DFT results

compound & system & method & remark & result \\
\hline
amorphous Ga2O3 (a-Ga2O3) & O atom (bonded to 3 Ga; 3.78 Å from the defect) at an O vacancy (charge +2; the missing O was bonded to 3 Ga; nearest metals Ga at 1.9 Å, Ga at 2.1 Å, Ga at 2.3 Å, Ga at 3.0 Å and Ga at 3.1 Å) & LAK on r2SCAN geometries & such values missed their lab check; a learned potential made the glass; includes a lasting rearrangement of the glass & ¹⁷O quadrupolar coupling constant C_Q 5.46 MHz \\
amorphous In-Zn-O with In:Zn = 1:5 & O atom (bonded to 1 In and 3 Zn; 3.87 Å from the defect) at an O vacancy (charge +2; the missing O was bonded to 4 Zn; nearest metals Zn at 1.9 Å, Zn at 2.3 Å, Zn at 2.3 Å, Zn at 2.6 Å and Zn at 3.1 Å) & HSE06 on r2SCAN geometries & such values missed their lab check; a learned potential made the glass & ¹⁷O quadrupolar coupling constant C_Q 1.97 MHz \\
amorphous InGaZnO4 & O atom (bonded to 2 In and 1 Ga; 3.68 Å from the defect) at an O vacancy holding two H (charge +2; as one H on metal and a hydroxyl; the missing O was bonded to 2 In, 1 Ga and 1 Zn; nearest metals Ga at 2.0 Å, In at 2.2 Å, Zn at 2.5 Å, In at 2.5 Å and Zn at 3.2 Å) & r2SCAN meta-GGA & such values missed their lab check; a learned potential made the glass & ¹⁷O quadrupolar coupling constant C_Q 4.60 MHz; electric-field-gradient (EFG) asymmetry η 0.49 \\
amorphous In-Ga-O with In:Ga = 1:5 & O atom (bonded to 3 In and 1 Ga; 3.67 Å from the defect) at interstitial H (charge +1; as a hydroxyl; nearest metals Ga at 2.3 Å, Ga at 2.4 Å, Ga at 2.5 Å, In at 3.1 Å and In at 3.2 Å) & HSE06 on r2SCAN geometries & such values missed their lab check; a learned potential made the glass & ¹⁷O quadrupolar coupling constant C_Q 2.45 MHz \\
amorphous Ga-Zn-O with Ga:Zn = 2:1 & O atom (bonded to 2 Ga and 1 Zn at 1.83 to 1.98 Å) (the higher in coupling of 2 such), quenched sample no. 2, free of defects & r2SCAN with semicore states & such values missed their lab check; a learned potential made the glass & ¹⁷O quadrupolar coupling constant C_Q 5.44 MHz \\
amorphous Ga-Zn-O with Ga:Zn = 1:5 & O atom (bonded to 3 Zn; 3.59 Å from the defect) at interstitial H (charge -1; as a hydroxyl; nearest metals Zn at 2.4 Å, Zn at 2.4 Å, Zn at 2.6 Å, Zn at 2.6 Å and Zn at 3.3 Å) & HSE06 on r2SCAN geometries & such values missed their lab check; a learned potential made the glass; it may ionize in a larger cell; metals trap two of the electrons, and in HSE06 such forms are almost never as stable as charge +1; includes a lasting rearrangement of the glass & ¹⁷O quadrupolar coupling constant C_Q 3.19 MHz \\
amorphous In-Ga-O with In:Ga = 2:1 & O atom (bonded to 1 In and 2 Ga; 3.65 Å from the defect) at interstitial H (charge +1; as a hydroxyl; nearest metals In at 2.5 Å, In at 2.6 Å, Ga at 2.6 Å, In at 2.6 Å and In at 2.7 Å) & LAK on r2SCAN geometries & such values missed their lab check; a learned potential made the glass & ¹⁷O quadrupolar coupling constant C_Q 4.66 MHz \\
amorphous In-Ga-Zn oxide (In:Ga:Zn = 5:1:6) & O atom (bonded to 1 In, 1 Ga and 1 Zn; 2.79 Å from the defect) at an O vacancy (charge +2; the missing O was bonded to 1 In, 1 Ga and 2 Zn; nearest metals In at 2.2 Å, Zn at 2.6 Å, Zn at 2.8 Å, Ga at 2.9 Å and Zn at 3.0 Å) & r2SCAN meta-GGA & such values missed their lab check; a learned potential made the glass; the structure isn't a minimum in HSE06 & ¹⁷O quadrupolar coupling constant C_Q 3.07 MHz; electric-field-gradient (EFG) asymmetry η 0.50 \\